Simulation summary

We ran r²SCAN on a (11-20)-oriented surface of Al2IrLa (R3m) (8.7 Å thin film) and found that its mean distance to the nearest neighbour is 2.590 Å, its distance between the film's outermost nuclei is 6.764 Å and its shortest distance between two atoms is 2.481 Å.
We ran PBEsol on a (111)-oriented surface of CrIr3 (Pm-3m) (6.5 Å thin film) (remark: doubtful) and found that its mean distance to the nearest neighbour is 2.605 Å, its distance between the film's outermost nuclei is 4.234 Å and its shortest distance between two atoms is 2.594 Å.
We ran PBEsol on a thin (001)-oriented layer of GaSc2Sn3 (ca. 8 Å thick, in the ordered crystal's own setting, outermost Sn sites occupied by Zn) and found that its mean distance to the nearest neighbour is 2.901 Å, its height between the outermost atoms is 4.298 Å and its distance from a replaced site to the nearest atom of the rest of the film is 2.890 Å.
We ran r²SCAN on a (010)-oriented surface of La2Pd2RhSn3Y (Amm2) (13.1 Å thin film) and found that its mean distance to the nearest neighbour is 2.833 Å, its distance between the film's outermost nuclei is 11.65 Å and its shortest distance between two atoms is 2.719 Å.
When a (110)-oriented surface of AsBSi2 (I-42d) (9.0 Å thin film) is calculated with r²SCAN, the mean distance to the nearest neighbour is 2.055 Å, the distance between the film's outermost nuclei is 7.687 Å and the shortest distance between two atoms is 1.895 Å.
We ran r²SCAN on a (100)-oriented surface of La5PSb4 (I4/mmm) (9.0 Å thin film) and found that its mean distance to the nearest neighbour is 3.088 Å, its distance between the film's outermost nuclei is 7.321 Å and its shortest distance between two atoms is 2.912 Å.
We ran r²SCAN on a (10-11)-oriented surface of Bi2PSn4 (R-3m) (11.0 Å thin film) and found that its mean distance to the nearest neighbour is 2.878 Å, its distance between the film's outermost nuclei is 10.78 Å and its shortest distance between two atoms is 2.606 Å.
When a (100)-oriented surface of Ba2IrO4 (I4/mmm) (10.0 Å thin film) is calculated with r²SCAN, the mean distance to the nearest neighbour is 2.185 Å, the distance between the film's outermost nuclei is 9.194 Å and the shortest distance between two atoms is 1.853 Å.